Computed values

## CdS (cadmium monosulfide) (P6_3mc, No. 186), wurtzite, (0001)[1-100] shear, all other stress components relaxed
r2SCAN meta-GGA results
minimum eigenvalue of the acoustic tensor at 24.5% shear strain: 3.2 GPa

## BAs (boron monoarsenide) (F-43m, No. 216), compressive loading in the [111] direction, uniaxial stress state
r2SCAN meta-GGA results
smallest eigenvalue ρv² of the acoustic tensor under 22% compressive strain: 13.5 GPa

## Ni3Al (Pm-3m), L12 structure, in tension along [100], other stresses relaxed
DFT (PBEsol) results
remark: past the first instability in PBEsol
smallest Christoffel matrix eigenvalue ρv² over all directions at 12.5% tensile strain: -2.6 GPa
smallest Christoffel matrix eigenvalue ρv² over all directions at 20% tensile strain: -16.7 GPa
smallest Christoffel matrix eigenvalue ρv² over all directions at 30% tensile strain: -24.6 GPa